Computed values

When a surface Si atom (bonded to H and 2 Si, and to O of the adsorbate; 1.4 Å below the adsorbate-free surface's top heavy atom) beside reacted MeSO3H (split into CH4O2S (with no bond to the surface) and O (on Si)) on Si(100)-(2×1) slab with one OH at the same end of every dimer in a row and one H at the opposite end (coverage 0.85 per nm²) is calculated with r2SCAN ΔSCF on r2SCAN+rVV10 geometries (remark: its lab check passed, but had no case like this; other products may be lower), the Si 2p3/2 XPS binding energy referred to the vacuum level of the surface before adsorption and calibrated to a single measured peak is 104.70 eV, the Si 2p3/2 BE shift from the substrate signal is 1.13 eV, the initial-state term of ΔE_B(Si 2p3/2) relative to the substrate line is 0.47 eV and the Si 2p3/2 final-state shift vs. the substrate line is 0.66 eV.
We ran RPBE ΔSCF on r2SCAN+rVV10 geometries on a Si atom (in Cl4Si2; bonded to 2 Cl and Si, and to Si of the surface) of reacted Si2Cl6 (split into Cl4Si2 (on Ni and Si) and 2 × Cl (on Si)) on bare NiSi(010), in the setting Pnma, whose b is the shortest axis (coverage 0.89 per nm²) (remark: its lab check passed, but had no case like this; the thin slab distorts; the surface is metastable, as it has a lower form; other products may be lower) and found that its binding energy of the Si 2p3/2 photoemission line (zero at the Fermi level, calibrated using one measured line) is 100.88 eV and its Si 2p3/2 BE shift from the substrate signal is 1.20 eV.
When a surface Si atom (bonded to 4 N; 0.7 Å below the surface's top heavy atom; one of 12 alike) of bare β-Si₃N₄ (10-10) surface is calculated with PBEsol ΔSCF on r2SCAN+rVV10 geometries (remark: its lab check passed, but had no case like this), the Si 2p3/2 photoelectron peak position on a vacuum-referenced binding-energy scale calibrated with one experimental line is 106.85 eV and the Si 2p3/2 BE shift from the substrate signal is -0.43 eV.
When a Si atom (in Cl2Si; bonded to 2 Cl, and to Ru of the surface) of reacted SiCl4 (split into Cl2Si (on Ru) and 2 × Cl (on Al and Ru)) on clean RuAl(110) (coverage 1.00 per nm²) is calculated with r2SCAN ΔSCF on r2SCAN+rVV10 geometries (remark: its lab check passed, but had no case like this; other products may be lower), the binding energy of the Si 2p3/2 photoemission line (zero at the Fermi level, calibrated using one measured line) is 100.69 eV.
We ran r2SCAN ΔSCF on r2SCAN+rVV10 geometries on a surface Si atom (bonded to 4 O, and to N of the adsorbate; 1.4 Å below the adsorbate-free surface's top heavy atom) beside intact adsorbed HfCp(NMe2)3 on dehydrated amorphous SiO₂ with strained, exposed Si sites and 1.4 free OH/nm² (coverage 0.69 per nm²) (remark: its lab check passed, but had no case like this; one small patch, and a learned potential made the glass; the surface is metastable, as it has a lower form; partly dissociated, with a bond stretched by over 18%) and found that its Si 2p3/2 XPS binding energy referred to the vacuum level of the surface before adsorption and calibrated to a single measured peak is 109.01 eV, its Si 2p3/2 BE shift from the substrate signal is 0.20 eV, its initial-state term of ΔE_B(Si 2p3/2) relative to the substrate line is 0.70 eV and its Si 2p3/2 final-state shift vs. the substrate line is -0.50 eV.
When a Si atom (in ClSi; bonded to Cl, and to 4 Mo of the surface; one of 2 alike) of reacted Si2Cl6 (split into 2 × ClSi (on Mo) and 4 × Cl (on Mo)) on bare Mo(110) (coverage 0.89 per nm²) is calculated with RPBE ΔSCF on r2SCAN+rVV10 geometries (remark: its lab check passed, but had no case like this; other products may be lower), the binding energy of the Si 2p3/2 photoemission line (zero at the Fermi level, calibrated using one measured line) is 99.47 eV.
We ran PBEsol ΔSCF on r2SCAN+rVV10 geometries on the OH-covered 4H-SiC (0001) face (one OH per topmost silicon atom) (remark: an idealized termination) and found that its vacuum-referenced Si 2p3/2 XPS binding energy of the interior component at a depth of roughly 6 Å (calibrated to a single measured peak) is 105.29 eV and its vacuum-referenced C 1s XPS binding energy of the interior component at a depth of roughly 6 Å (calibrated to a single measured peak) is 287.87 eV.
When a Si atom (bonded to N and 3 C) of intact adsorbed SiMe3(NMe2) on (2×2)-O_fcc/Ir(111) at θ_O = 0.25 (coverage 0.98 per nm²) is calculated with RPBE ΔSCF on r2SCAN+rVV10 geometries (remark: its lab check passed, but had no case like this; at best metastable, as a reacted form is lower; the hole is probably overscreened in this small cell), the binding energy of the Si 2p3/2 photoemission line (zero at the Fermi level, calibrated using one measured line) is 100.48 eV.
When a surface Si atom (bonded to 2 Si and 4 Ti, and to C of the adsorbate; 0.1 Å above the adsorbate-free surface's top heavy atom; one of 2 alike) beside intact adsorbed hexafluorobutadiene on bare C54-TiSi2(001) (coverage 0.64 per nm²) is calculated with RPBE ΔSCF on r2SCAN+rVV10 geometries (remark: its lab check passed, but had no case like this; the thin slab distorts; the surface is metastable, as it has a lower form; at best metastable, as a reacted form is lower), the binding energy of the Si 2p3/2 photoemission line (zero at the Fermi level, calibrated using one measured line) is 99.51 eV and the Si 2p3/2 BE shift from the substrate signal is 0.43 eV.
We ran PBEsol ΔSCF on r2SCAN+rVV10 geometries on a Si atom (in C3H9Si; bonded to 3 C, and to O of the surface) of reacted SiHMe3 (split into C3H9Si (on O) and H (on Ru)) on Ru(0001) slab with an ordered (2×2) overlayer of O adatoms in threefold hcp positions (¼ monolayer) (coverage 0.99 per nm²) (remark: its lab check passed, but had no case like this; other products may be lower) and found that its binding energy of the Si 2p3/2 photoemission line (zero at the Fermi level, calibrated using one measured line) is 100.75 eV.
We ran r2SCAN ΔSCF on r2SCAN+rVV10 geometries on a Si atom (bonded to 3 H and N; Si-N 1.74 Å) of intact adsorbed trisilylamine on bare a-InGaZnO₄ (coverage 0.86 per nm²) (remark: its lab check passed, but had no case like this; one small patch, and a learned potential made the glass; at best metastable, as a reacted form is lower) and found that its Si 2p3/2 XPS binding energy referred to the vacuum level of the surface before adsorption and calibrated to a single measured peak is 106.98 eV.
When a surface Si atom (bonded to 3 Co and 3 Si, and to Cl of the adsorbate; 0.2 Å below the adsorbate-free surface's top heavy atom) beside reacted ClF3 (split into Cl (on Si) and 3 × F (on Si)) on clean CoSi₂(111) surface with Si–Co–Si trilayer termination (coverage 0.91 per nm²) is calculated with RPBE ΔSCF on r2SCAN+rVV10 geometries (remark: its lab check passed, but had no case like this; other products may be lower), the binding energy of the Si 2p3/2 photoemission line (zero at the Fermi level, calibrated using one measured line) is 100.11 eV and the Si 2p3/2 BE shift from the substrate signal is 0.61 eV.